Ni8In2Bi (P4/mmm), Au substituting for Ni (site 2 of 3), 1 in 32 | r2SCAN meta-GGA | density of states within about 0.4 eV of the Fermi level: 0.864 states/eV per atom